Simulation summary

CO₂ adsorbed on the Si-terminated Mo₅Si₃(110) surface by RPBE//rev-vdW-DF2 (remark: the same calculation in rev-vdW-DF2 missed its lab check) => binding energy to the surface (negative if bound) 0.21 eV, formation energy referenced to gas-phase H₂O, CH₄ and H₂ 2.23 eV
YAl3N4 (space group Cm), Ga on Y's site, an ordered alloy by r2SCAN with HSE06 band edges => maximum stable charge state 2 e, minimum stable charge q_min 0.00 e
O(2×1)/Mo(110) with threefold-hollow adsorption at θ_O = 0.5, Al atom (bonded to 3 C, and to O of the surface) of intact adsorbed AlEt3, surface coverage 0.89 nm⁻² by r2SCAN ΔSCF on r2SCAN+rVV10 geometries (remark: its lab check passed, but had no case like this; its calibration, in a metal, may not carry over; at best metastable, as a reacted form is lower) => Al 2p3/2 core-electron binding energy (CEBE) from EF on a scale anchored to one measured line 72.54 eV
low-cristobalite SiO₂(101) carrying 4.9 surface-bound OCH₃ species per nm², butanethiol adsorbed, 1.63 nm² supercell by transition-state theory on optB88-vdW//r2SCAN+rVV10 (remark: not checked against measurements) => log10 of the rate constant for non-dissociative desorption in s⁻¹ at 150 °C 11.0, log10 of the rate constant for non-dissociative desorption in s⁻¹ at 250 °C 12.2, log10 of the rate constant for non-dissociative desorption in s⁻¹ at 350 °C 12.9
Nb 6-mer on monolayer hexagonal BN, lowest-energy structure found, unreacted with the surface by r2SCAN+rVV10 (remark: this method missed its lab check) => per-atom dissociation energy of the supported cluster into isolated adatoms 3.07 eV, ΔE for detaching one adatom to infinite separation on the surface 3.86 eV, formation energy per atom with respect to bulk metal 2.77 eV, average binding energy per atom of the supported cluster, free-atom reference (positive = bound) 3.99 eV, binding energy relative to separate adsorbed clusters of 4 and 2 atoms (positive if bound) 4.69 eV, binding energy relative to separate adsorbed clusters of 3 and 3 atoms (positive if bound) 3.25 eV
monoclinic HfO₂, Rh-on-Hf substitution (Rh(Hf)), net spin moment: 3 μB for charge +2, 2 μB for charge +1 by DFT-HSE06 (remark: the same atoms are lower as another defect; the spin is unsure; such values missed their lab check) => effective phonon energy at charge +2, +2/+1 configuration coordinate 26 meV, relaxation energy in charge state +1, from the equilibrium geometry of charge state +2 1.15 eV, dimensionless Huang–Rhys coupling constant S for the defect relaxing in charge state +1 from its charge +2 geometry 33, effective phonon energy at charge +1, +2/+1 configuration coordinate 30 meV, emission FWHM at 0 K for electron capture in charge state +2 0.52 eV
Rh(CH2CHCCH2) adsorbed on Rh(211) by rev-vdW-DF2 => nearest-neighbour distance from adsorbate Rh to surface Rh 2.59 Å, d(C_ads–Rh_surf), shortest 1.98 Å, maximum C–C bond distance in the adsorbate 1.47 Å, max. Rh-C bond length (adsorbate) 2.21 Å
Ge-Sn bond oxidation in GeSn (modeled as a GeF₃-SnH₃ cluster) by peracetic acid (PAA) in aqueous solution, 3 extra explicit H2O, [etchant] = 1 M, multistep oxidation pathway by ωB97M-V/SMD//B3LYP-D4 (remark: this method missed its lab check; no saddle was found, so a constrained structure stands in for it) => Gibbs free energy of the first transition state (Sn-O bond formation) relative to the separated reactants at 25 °C 40.7 kJ/mol